First-principles data

- CdO(110) surface (I4/m, No. 87), 12.8 Å film: MACE-MPA-0 (machine-learned potential) surface energy 0.38 J/m2; vs experiment: CdO (Fm-3m): mean surface energy = 0.5 J/m² (rough surface enthalpy from heat of dissolution of powder, heat of solution calorimetry)